crystal & space group & functional & remark & result \\
\hline
Ti2Fe & Cmcm & DFT-HSE06 & - & lowest optical phonon frequency at Γ (imaginary shown as negative) 144.3 cm⁻¹ \\
IrAl2 & Immm & DFT-PBEsol & - & mean density of states in a window of roughly ±0.2 eV centred on EF 0.182 states/eV per atom; average Fermi velocity 7.778 10⁵ m/s; Hill shear modulus 119.7 GPa; VRH Young's modulus 297.6 GPa; intraband plasma frequency ωp (isotropic average) 4.674 eV; ⟨ρλ⟩ (orientational average) 18.63 10⁻¹⁶ Ω m² \\
LaIr2B2N & I4/mmm & DFT (LDA) & doubtful: it includes the strain energy of another functional's geometry & formation energy per atom -1.08 eV/atom \\
RhAl3 & C2/c & PET-OMAD-S (machine-learned potential) & - & Hill shear modulus 53.74 GPa; VRH Young's modulus 141.2 GPa; Hill-averaged Poisson ratio 0.314; longitudinal acoustic velocity (polycrystalline average) 6.127 km/s; transverse wave speed cT in a polycrystalline solid 3.193 km/s; Debye temperature (elastic) 436.4 K \\